First-principles data

crystal & symmetry & case & method & net spin moment [μ_B/atom] \\
\hline
LiV2O4 & Fd-3m & -0.75% biaxial strain in the (001) plane & DFT-r2SCAN & 0.43 \\
trigonal Cr2Zr3HfN6 & P-3m1 & - & WC & 0.39 \\